Computed values

## heavily Re-doped In2O3 (Ia-3) with 3.12% substitution on the In sublattice (9.5×10²⁰ cm⁻³), charge-neutral periodic doping, site bonded to 6 oxygen atoms, cell fixed to the undoped r2SCAN lattice, dopant site symmetry -3, no spin-orbit interaction
TASK on r2SCAN geometries results
remark: the same calculation in HSE06 missed its lab check
calculated carrier-induced bandgap shift at matched electron density (undoped host, uniform neutralising background): -0.053 eV
optical bandgap increase of the undoped host with as many excess electrons in a homogeneous neutralizing background: 1.084 eV
electron optical effective mass (undoped host, same electron concentration, jellium background): 0.395 m0
bare plasma energy of the jellium-doped host at the same electron density: 1.83 eV

## ZnO (P63mc) with P on 6.25% of the Zn sites (2.6×10²¹ cm⁻³), periodic array of neutral dopants, at the undoped r2SCAN lattice, site symmetry m, no spin-orbit coupling
TASK on r2SCAN geometries results
remark: the same calculation in HSE06 missed its lab check
calculated carrier-induced bandgap shift at matched electron density (undoped host, uniform neutralising background): -0.145 eV
optical bandgap increase of the undoped host with as many excess electrons in a homogeneous neutralizing background: 1.833 eV
electron optical effective mass (undoped host, same electron concentration, jellium background): 0.556 m0
bare plasma energy of the jellium-doped host at the same electron density: 2.56 eV

## rutile-phase GeO2 (space group P42/mnm) with 2.08% of the O atoms replaced by Cl (1.5×10²¹ cm⁻³), periodic dopants in the neutral charge state, lattice vectors of the r2SCAN-relaxed undoped host, spin-orbit effects omitted
r2SCAN results
remark: the same calculation in HSE06 missed its lab check
calculated carrier-induced bandgap shift at matched electron density (undoped host, uniform neutralising background): 0.002 eV
optical bandgap increase of the undoped host with as many excess electrons in a homogeneous neutralizing background: 1.526 eV
electron optical effective mass (undoped host, same electron concentration, jellium background): 0.491 m0
bare plasma energy of the jellium-doped host at the same electron density: 2.05 eV

## HfS2 (P-3m1) with Cl on 5.56% of the S sites (1.7×10²¹ cm⁻³), bulk layered crystal, periodic array of neutral dopants, at the undoped r2SCAN+rVV10 lattice, no spin-orbit coupling
HSE06 on r2SCAN+rVV10 geometries results
remark: this method missed its lab check
calculated carrier-induced bandgap shift at matched electron density (undoped host, uniform neutralising background): -0.016 eV
electron optical effective mass (undoped host, same electron concentration, jellium background): 0.666 m0
bare plasma energy of the jellium-doped host at the same electron density: 1.85 eV

## 3C-SiC (F-43m) with S on 3.12% of the C sites (1.5×10²¹ cm⁻³), periodic array of neutral dopants, at the undoped r2SCAN lattice, no spin-orbit coupling
TASK on r2SCAN geometries results
remark: the same calculation in HSE06 missed its lab check
calculated carrier-induced bandgap shift at matched electron density (undoped host, uniform neutralising background): -0.087 eV
electron optical effective mass (undoped host, same electron concentration, jellium background): 0.382 m0
bare plasma energy of the jellium-doped host at the same electron density: 3.30 eV

## heavily doped CdTe (F-43m) with 1.56% substitution of Cd by Li ([Li] = 2.3×10²⁰ cm⁻³), periodically arranged neutral impurities, cell dimensions from r2SCAN+rVV10 for the undoped crystal, no spin-orbit interaction
TASK on r2SCAN geometries results
remark: the same calculation in HSE06 missed its lab check
calculated ΔEg (undoped host, same hole density, jellium background): 0.008 eV
optical band gap widening (undoped host, same hole concentration, jellium background): 0.169 eV
optical effective mass m*_opt of the dopant-free host with as many holes and a uniform neutralizing background: 0.605 m0
unscreened plasma energy of the pristine host with as many holes and a uniform compensating background charge: 0.718 eV

## beryllium-doped GaAlAs2 (P-4m2) with [Be_Ga] = 1.4×10²¹ cm⁻³ (12.5% of that sublattice), chemically ordered alloy, periodic neutral impurities, r2SCAN lattice of the undoped host, spin-orbit coupling neglected
HSE06 on r2SCAN geometries results
remark: this method missed its lab check
calculated ΔEg (undoped host, same hole density, jellium background): -0.009 eV
optical band gap widening (undoped host, same hole concentration, jellium background): 0.376 eV
optical effective mass m*_opt of the dopant-free host with as many holes and a uniform neutralizing background: 0.494 m0
unscreened plasma energy of the pristine host with as many holes and a uniform compensating background charge: 1.95 eV

## Zr-doped Zn2SnO4 (P4122) with 3.12% of the Zn sites substituted (7.7×10²⁰ cm⁻³), charge-neutral periodic doping, site bonded to 6 oxygen atoms, cell fixed to the undoped r2SCAN lattice, dopant site symmetry 2, no spin-orbit interaction
TASK on r2SCAN geometries results
remark: the same calculation in HSE06 missed its lab check; another form is close in energy, and other methods may prefer it
calculated carrier-induced bandgap shift at matched electron density (undoped host, uniform neutralising background): -0.054 eV
optical bandgap increase of the undoped host with as many excess electrons in a homogeneous neutralizing background: 1.244 eV
electron optical effective mass (undoped host, same electron concentration, jellium background): 0.482 m0
bare plasma energy of the jellium-doped host at the same electron density: 2.10 eV

## InAlP2 in the P-4m2 structure with 6.25% substitution of In by Cd (6.8×10²⁰ cm⁻³), chemically ordered alloy, periodic neutral impurities, r2SCAN lattice of the undoped host, spin-orbit coupling neglected
r2SCAN results
remark: the same calculation in HSE06 missed its lab check
calculated ΔEg (undoped host, same hole density, jellium background): 0.028 eV
optical effective mass m*_opt of the dopant-free host with as many holes and a uniform neutralizing background: 0.666 m0
unscreened plasma energy of the pristine host with as many holes and a uniform compensating background charge: 1.19 eV

## Zn2SnO4 (P4122) with Al on 6.25% of the Zn sites (1.5×10²¹ cm⁻³), periodic array of neutral dopants, site beside 6 O, at the undoped r2SCAN lattice, site symmetry 2, no spin-orbit coupling
TASK on r2SCAN geometries results
remark: the same calculation in HSE06 missed its lab check
calculated carrier-induced bandgap shift at matched electron density (undoped host, uniform neutralising background): -0.055 eV
optical bandgap increase of the undoped host with as many excess electrons in a homogeneous neutralizing background: 1.244 eV
electron optical effective mass (undoped host, same electron concentration, jellium background): 0.481 m0
bare plasma energy of the jellium-doped host at the same electron density: 2.10 eV

## hexagonal AlN (P63mc) in which O substitutes for 1.39% of the N (dopant concentration 6.7×10²⁰ cm⁻³), periodic dopants in the neutral charge state, lattice vectors of the r2SCAN-relaxed undoped host, spin-orbit effects omitted
TASK on r2SCAN geometries results
remark: the same calculation in HSE06 missed its lab check
calculated carrier-induced bandgap shift at matched electron density (undoped host, uniform neutralising background): -0.030 eV

## cubic SrTiO3 (Pm-3m) with W on 12.5% of the Ti sites (2.1×10²¹ cm⁻³), periodic array of neutral dopants, at the undoped r2SCAN lattice, no spin-orbit coupling
LAK on r2SCAN geometries results
remark: the same calculation in HSE06 missed its lab check
calculated carrier-induced bandgap shift at matched electron density (undoped host, uniform neutralising background): 0.360 eV
electron optical effective mass (undoped host, same electron concentration, jellium background): 0.888 m0
bare plasma energy of the jellium-doped host at the same electron density: 2.55 eV

## hexagonal InN (P63mc) in which Se substitutes for 2.78% of the N (dopant concentration 8.9×10²⁰ cm⁻³), periodic dopants in the neutral charge state, lattice vectors of the r2SCAN-relaxed undoped host, spin-orbit effects omitted
LAK on r2SCAN geometries results
remark: the same calculation in HSE06 missed its lab check
calculated carrier-induced bandgap shift at matched electron density (undoped host, uniform neutralising background): -0.018 eV
optical bandgap increase of the undoped host with as many excess electrons in a homogeneous neutralizing background: 1.662 eV
electron optical effective mass (undoped host, same electron concentration, jellium background): 0.413 m0
bare plasma energy of the jellium-doped host at the same electron density: 1.72 eV

## Zn2SnO4 (P4122) with Cl on 6.25% of the O sites (3.1×10²¹ cm⁻³), periodic array of neutral dopants, site beside 3 Zn and 1 Sn, at the undoped r2SCAN lattice, no spin-orbit coupling
HSE06 on r2SCAN geometries results
remark: this method missed its lab check
calculated carrier-induced bandgap shift at matched electron density (undoped host, uniform neutralising background): -0.291 eV
optical bandgap increase of the undoped host with as many excess electrons in a homogeneous neutralizing background: 1.766 eV
electron optical effective mass (undoped host, same electron concentration, jellium background): 0.539 m0
bare plasma energy of the jellium-doped host at the same electron density: 2.81 eV